Calculated properties

compound  symmetry  theory  formation energy [eV/atom]
MnBeKSe3  No. 63  r²SCAN  -1.02
GaCu2AgTe4  No. 121  r2SCAN+rVV10  -0.16